First-principles data

Sr2CaBr6 (space group P4_2/mnm) by r²SCAN+rVV10 → 4p orbital population per Br atom (occupied states) 5.8, band center ε_4p − E_VBM of occupied Br states -1.17 eV
HoCo6Ge6 (space group P6/mmm) by r2SCAN → 5d orbital population per Ho atom (occupied states) 2.6, normalized first moment of the occupied Ho 5d projected density of states about EF -3.97 eV, 3d orbital population per Co atom (occupied states) 8.0, normalized first moment of the occupied Co 3d projected density of states about EF -1.94 eV, 4s orbital population per Ge atom (occupied states) 1.4, normalized first moment of the occupied Ge 4s projected density of states about EF -9.34 eV
Cs4KCd3F12 (space group Im-3m) by r2SCAN → 2p orbital population per F atom (occupied states) 5.8, normalized first moment of the occupied F 2p projected density of states about EF -1.59 eV
Nb6V2W (space group P-1) by r2SCAN → 4d orbital population per Nb atom (occupied states) 4.3, normalized first moment of the occupied Nb 4d projected density of states about EF -1.81 eV, 3d orbital population per V atom (occupied states) 3.8, normalized first moment of the occupied V 3d projected density of states about EF -1.42 eV, 5d orbital population per W atom (occupied states) 4.9, normalized first moment of the occupied W 5d projected density of states about EF -2.09 eV